Simulation summary

Calculations on Ga7MgCaSr in Pmm2, No. 25 (superlattice period 1 + 1) with r2SCAN yield a mean bond length at the Ca site for 16-fold coordination of 3.397 Å.